At the r2SCAN+rVV10 level, BaAsF (space group Cmcm) shows a smallest arsenic–arsenic separation d_min of 2.48 Å and a Ba–F nearest-neighbor distance of 2.64 Å.

According to DFT (r2SCAN), calciotantite (CaTa4O11) has a Ta–O nearest-neighbor distance of 1.96 Å and a Ca–O nearest-neighbor distance of 2.46 Å.

At the r2SCAN+rVV10 level, Mo3Se2S4 (space group P3m1) shows a Mo–S nearest-neighbor distance of 2.41 Å and a Mo–Se nearest-neighbor distance of 2.51 Å.

According to DFT (r2SCAN), Lu2Ge2O7 (space group C2/m) has a Ge–O nearest-neighbor distance of 1.74 Å and a Lu–O nearest-neighbor distance of 2.19 Å.

At the r2SCAN+U level, perovskite FeTiO3 (space group Pnma) shows a Ti–O nearest-neighbor distance of 1.95 Å and a Fe–O nearest-neighbor distance of 2.06 Å.

At the r2SCAN+rVV10 level, GeAs4Se7 (space group P-3m1) shows an As–Se nearest-neighbor distance of 2.62 Å and a Ge–Se nearest-neighbor distance of 2.75 Å.

According to r2SCAN+U, Cu2CoSiO5 (space group C2/m) has a Si–O nearest-neighbor distance of 1.61 Å, a Cu–O nearest-neighbor distance of 1.89 Å and a Co–O nearest-neighbor distance of 2.06 Å.

At the DFT (r2SCAN) level, Zn3SeS2 (space group Cc) shows a Zn–S nearest-neighbor distance of 2.33 Å and a Zn–Se nearest-neighbor distance of 2.43 Å.

According to DFT (r2SCAN), YCuMgSe3 (space group P21/m) has a Cu–Se nearest-neighbor distance of 2.45 Å, a Mg–Se nearest-neighbor distance of 2.67 Å and an Y–Se nearest-neighbor distance of 2.88 Å.

At the r2SCAN+rVV10 level, Ge2SiAs3 (space group C2/m) shows a Si–As nearest-neighbor distance of 2.37 Å, a Ge–Si nearest-neighbor distance of 2.39 Å, a Ge–As nearest-neighbor distance of 2.44 Å and a smallest germanium–germanium separation d_min of 2.45 Å.

According to r2SCAN+U, gamma-MnO2 (space group C2/m) has a Mn–O nearest-neighbor distance of 1.88 Å.

At the r2SCAN+rVV10 level, Li2Nb4O11 (space group C2/m) shows a Nb–O nearest-neighbor distance of 1.73 Å and a Li–O nearest-neighbor distance of 1.82 Å.